## Si4GeSn3 [#146]
MACE-MPA-0 (machine-learned potential) results
elastic constant C44: 19.23 GPa
Hill-averaged Poisson ratio: 0.356
H_V (empirical estimate): 2.255 GPa
polycrystalline P-wave velocity: 3.756 km s⁻¹
aggregate shear-wave velocity V_S: 1.776 km s⁻¹
Debye characteristic temperature from elastic data: 207.1 K

## Ti2VMoC4 [#10]
PBEsol results
B_0: 308 GPa

## MgHfAgZn [#216]
r²SCAN results
DOS near E_F (about ±0.2 eV): 0.375 states/eV per atom
average Fermi velocity: 6.853 10⁵ m/s
isotropically averaged Drude plasma energy: 5.311 eV
orientationally averaged ρλ figure of merit: 12.72 10⁻¹⁶ Ω m²

## Mg2ZnO3 [#156]
SCAN results
remark: doubtful: the cell isn't fully relaxed
atomic volume: 12 Å^3/atom

## Y2O2BrI [#99], +6.75% shear deformation between [110] and [001]
rVV10 results
theoretical minimum direct band gap: 3.427 eV

## CrGaS3 [#36]
rVV10 results
heat of formation: -0.8 eV/atom

## In4SiGeS2Te4 [Amm2], at 1.5 GPa
r²SCAN results
remark: doubtful: this method may have relaxed the cell to another structure than the given one
atomic volume: 26 Å^3/atom

## Ca2Rh3As [#166], biaxial ε_∥ = -0.5%, (0001) plane
r²SCAN results
theoretical E_gap: 0.0 eV

## TiNb5C3 [#146]
PBEsol results
atomic volume: 14 Å^3/atom

## CaInAlTe4 [P4/nbm]
PBEsol results
elastic constant C13: 14.03 GPa
elastic constant C33: 71.01 GPa
elastic constant C44: 15.02 GPa
Hill-averaged Poisson ratio: 0.266
polycrystalline P-wave velocity: 3.074 km s⁻¹
aggregate shear-wave velocity V_S: 1.735 km s⁻¹

## Cu2NiSiO4 [#10], under uniaxial strain of -0.8% in the [001] direction
HSE06 results
atomic volume: 10 Å^3/atom

## LuRhF6 [#148]
N12 results
remark: doubtful
hole conductivity effective mass (directional harmonic mean): 4.813 mₑ

## CdGeSeTe [#156]
r2SCAN+D3(BJ) results
DOS near E_F (about ±0.2 eV): 0.322 states/eV per atom

## HfTi2Te6 [#162]
vdW-DF3-opt1 results
atomic volume: 27 Å^3/atom

## NbNiCu2 [#99], constrained to the MoNiCu2 lattice
HSE06 results
theoretical E_gap: 0.0 eV

## Sc2InAlN4 [P3m1]
HSE06 results
theoretical E_gap: 2.9 eV